DFT results

| Crystal | Theory | Remark | Result |
|---|---|---|---|
| vertical WSe2/PtSeS heterostructure of monolayers | r2SCAN+rVV10 with HSE06 band edges | - | conduction band discontinuity ΔEc (positive if higher in WSe2) 0.972 eV |
| WSe2 monolayer with an a-SiO0.8N0.8 overlayer | dielectric-dependent PBE0 | a learned potential made the glass; this method failed its lab check | calculated gate dielectric bandgap 6.428 eV |